First-principles data

r²SCAN+rVV10 predicts that InScTeSe in R3m has a mean Bader charge (Sc) of 1.73 e, a mean Bader charge (In) of 0.58 e, a mean Bader charge (Te) of -1.09 e and a mean Bader charge (Se) of -1.23 e. r2SCAN meta-GGA gives ZnNi5La12 in Immm a mean Bader charge (La) of 0.75 e, a mean Bader charge (Ni) of -1.48 e and a mean Bader charge (Zn) of -1.60 e.